{"formula": "ordered Mg₀.₅Zn₀.₅S", "sg": "Pmc2₁", "xc": "GW (G0W0 from r2SCAN)", "theoretical electronic band gap [eV]": 4.45}